Simulation summary

Within r²SCAN, Au7 Ba2 Ga1 (space group P-4m2, #115) is found to have a Ga 4p orbital occupancy per atom of 2.4 and an occupied Ga 4p band centre relative to EF of -2.98 eV.
Within r²SCAN+U shifted to the HSE06 gap, Nb1 Ni1 O4 (space group I41md, #109) is found to have a long-wavelength refractive index of 2.75, a clamped-ion dielectric permittivity ε(∞) of 7.57, an index of refraction n for 589 nm light of 3.70, a static electronic birefringence of 0.192, a Δn(589 nm) of 0.232 and a threshold energy for direct absorption of 1 per micrometer of 2.15 eV.
Within r²SCAN+rVV10, H5 In2 Re1 (space group I4mm, #107) is found to have a formation energy from the elements of 0.04 eV per atom.
Within r²SCAN+rVV10, AgBi2Se4 (space group C2/m) is found to have a calculated band gap Eg of 0.00 eV.
AgMgP2O7 (space group C2) was studied in r²SCAN, where its hole mass along the b-axis equals 8.5 m0, its hole effective mass mh* at 22° to the [101] axis equals 11 m0 and its effective hole mass mh parallel to [10−1] equals 43 m0.
Within r²SCAN+rVV10, Sb8 Sn3 (space group R-3m, #166) is found to have an interband ε2 at 3 eV of 6.8 and an interband ε2 at 5 eV of 3.5.
Within r²SCAN+rVV10, Cl1 Cs1 Pa1 Te2 (space group P21/m, #11) is found to have an average electron effective mass of 28.00 m0.
Within r²SCAN, Ni3 Pt3 Sn2 (space group Pmmm, #47) is found to have a mean Bader charge on nickel atoms of 0.08 e, a mean Bader charge on platinum atoms of -0.72 e and a mean Bader charge on tin atoms of 0.96 e.
Within HSE06, Rb2LaGdO4 (space group P-3m1) is found to have a calculated lowest direct bandgap of 5.04 eV.
Au1 La4 Sn8 (space group Pmm2, #25) was studied in r²SCAN (remark: metallic, and in good metals electrons carry most of the heat), where its bulk modulus divided by modulus of rigidity equals 1.78, its compressional wave velocity equals 3.69 km s⁻¹, its S-wave velocity VS equals 2.09 km s⁻¹, its Debye velocity equals 2.32 km s⁻¹, its ΘD equals 225 K and its κ_min equals 0.46 W m-1 K-1.
Within r²SCAN+U, CsAcCoO4 (space group P21/m) is found to have a distance between the nearest cobalt and oxygen atoms of 1.78 Å, a distance between the nearest actinium and oxygen atoms of 2.51 Å and a distance between the nearest cesium and oxygen atoms of 3.15 Å.
SrMnP2O7 (strontium manganese pyrophosphate) (space group P21/c, #14) was studied in HSE06, where its largest absolute integrated magnetization in any Mn atomic sphere equals 4.18 μB.
Within r²SCAN+SOC, At1 Cs1 O6 Sr2 (space group R3, #146) is found to have a hole-band spin splitting of 0.00 meV and a conduction-band spin splitting Δc of 0.00 meV.
Within r²SCAN+rVV10, Ge1 Mg2 Te4 (space group Pnma, #62) is found to have a Ge 4s orbital occupancy per atom of 1.4, an occupied Ge 4s band center relative to the valence band maximum of -9.25 eV, a Ge 4p orbital occupancy per atom of 2.4, a Te 5s orbital occupancy per atom of 1.8, an occupied Te 5s band center relative to the valence band maximum of -10.62 eV and a Te 5p orbital occupancy per atom of 4.8.
Al2 Y3 Zn3 (space group Cmcm, #63) was studied in r²SCAN, where its magnetization M equals 0.05 μB per atom.
Within r²SCAN+rVV10, Bi3S4 (space group R-3m) is found to have a color coordinate L* of 69, a redness (a*) of -3, a CIE b* of -11 and a metric chroma C*ab of 12.
Within r²SCAN+rVV10, TbFe(CN)6·4H2O (space group Cmcm, #63) is found to have an average Bader volume of Tb of 13.6 Å^3, an average Bader volume of Fe of 7.7 Å^3, an average Bader volume of C of 10.8 Å^3, an average Bader volume of O of 19.1 Å^3, an average Bader volume of N of 19.9 Å^3 and an average Bader volume of H of 2.1 Å^3.
Within r²SCAN, Lu1 Na2 O8 P1 W1 (space group Ibca, #73) is found to have a Lu 5d orbital occupancy per atom of 1.2, an occupied Lu 5d band center relative to the valence band maximum of -3.05 eV, a Lu 4f orbital occupancy per atom of 14, an occupied Lu 4f band center relative to the valence band maximum of -1.29 eV, a W 5d orbital occupancy per atom of 3.2 and an occupied W 5d band center relative to the valence band maximum of -3.27 eV.
Co1 Ga1 Mg1 (space group Imma, #74) was studied in r²SCAN, where its volume-normalized absorption cross section of a small nanosphere in water (400–700 nm) equals 16 μm²/μm³ and its volume-normalized absorption cross section of a small nanosphere in water (700–1350 nm) equals 4.6 μm²/μm³.
La2RuIr3 (space group P63/mmc) was studied in r²SCAN, where its average Bader volume of La equals 18.8 Å^3, its average Bader volume of Ru equals 17.3 Å^3 and its average Bader volume of Ir equals 19.7 Å^3.
Ba1 Mg2 Se4 Zn1 (space group Cmcm, #63) was studied in HSE06, where its calculated lowest direct bandgap equals 2.95 eV and its calculated band gap with SOC equals 2.60 eV.
Within r²SCAN, Pd6Si2B (space group P-62m) is found to have a ħω_p of 5.36 eV, an rms band velocity at the Fermi level of 6.67 ×10⁵ m/s, a product of resistivity and mean free path of 11.9 ×10⁻¹⁶ Ω m², a minimum plasma energy ħω_p of 5.03 eV, a largest principal plasma frequency of 5.95 eV and a resistivity–mean free path product along the best axis of 9.31 ×10⁻¹⁶ Ω m².
CaHAt2 (space group P-1) was studied in r²SCAN+rVV10, where its average volume per atom equals 35.3 Å³ per atom.
Within r²SCAN, LuPa2O6 (space group Immm) is found to have a R at λ = 450 nm of 15 %, a R at λ = 550 nm of 13 %, a R at λ = 633 nm of 12 % and a R at λ = 650 nm of 11 %.